Computed values

crystal	space group	case	method	remark	result
LiIr₃	P4/mmm	-	vdW-DF-cx	doubtful	density of states within about 0.2 eV of the Fermi level 0.686 states/eV per atom
FeB-type titanium monosilicide	-	(001)-plane biaxial strain: +1%	WC	-	density of states within about 0.2 eV of the Fermi level 0.312 states/eV per atom
GaRhRuZr	F4̄3m	-	LDA	-	density of states within about 0.2 eV of the Fermi level 0.100 states/eV per atom
Cu₂Eu₂SiGe	P6̄m2	cell parameters taken from Ca₂Cu₂SiGe	PBEsol+U	-	density of states within about 0.2 eV of the Fermi level 0.949 states/eV per atom; spin polarisation near the Fermi level -20.64 %; largest spin moment on one atom 6.701 μB